crystal  space group  case  experiment  theory  result
CoV2P2  Pnnm  -  -  DFT-PBE  E_form -0.53 eV/atom
ordered Sn0.125Si0.375Ge0.5  Amm2  -2.4% (010) biaxial strain  -  DFT-PBE  V/N 23.1 Å^3/atom
Ni3Co3Mg2C2  P-4m2  -  -  PET-OMat-S (machine-learned potential)  Hill shear modulus 80.28 GPa; VRH Young's modulus 210.0 GPa; energy relative to the Pmmm ordering 9.536 meV atom⁻¹; Hill-averaged Poisson ratio 0.308; polycrystalline longitudinal sound velocity 6.672 km s⁻¹; transverse acoustic velocity vT in polycrystalline form 3.514 km s⁻¹
lanthanum lutetium oxide (LaLuO3)  P3m1  applied [0001]–[1-100] shear of +4.5%  -  DFT-PBE  lowest optical phonon frequency at Γ (imaginary shown as negative) 91.00 cm⁻¹; ε∞ (isotropic average) 4.497
Sn2InKO6  P4/mmm  -  -  PBE+D3(BJ)  V/N 13.5 Å^3/atom
ordered AlW0.5Mo0.5  C2/m  -1% (001) biaxial strain  -  PET-MAD-S 1.6 (machine-learned potential)  V/N 14.9 Å^3/atom
Al3ZnTiZr3  Pm  -  -  PET-OMat-S (machine-learned potential)  incompressibility 100 GPa
NbZrCa2O6  I4/m  -  -  DFT (r2SCAN)  E_form -3.25 eV/atom
hydrophilite (calcium chloride)  -  -  band gap 10.5 eV (single crystal, XPS and quantum yield)  rSCAN  computed lowest direct band-gap energy E_dir 6.049 eV
wurtzite InN  P63mc  +1% biaxial strain in the (0001) plane  -  PBE+D3  lowest optical phonon frequency at Γ (imaginary shown as negative) 83.77 cm⁻¹
Ti5ZrN6  C2/m  -  -  GFN1-xTB (tight binding)  V/N 9.3 Å^3/atom
Zr2Pb4Sb2O13  Imm2  under uniaxial strain of -3.6% in the [100] direction  -  rSCAN  computed lowest direct band-gap energy E_dir 2.434 eV